Compound & Space group & System & Functional & Result \\
\hline
Tl$_2$AsBi & I$\bar{4}$2d & - & DFT (r2SCAN) & ΔE$_f$ 0.12 eV/atom \\
WVSiGe & Pmm2 & on the lattice of WTiSiGe & DFT (PBEsol) & bulk resistivity at room temperature 25.5 μΩ·cm \\